Calculated properties

Si: the Si(001) surface with 4 Cl and 2 Si added, structure 59091b by PBEsol -> E − E_start -1.69 eV
GaN: GaN with 2 C added and 1 N removed, structure 0486e9 by PBEsol -> E − E_start -0.39 eV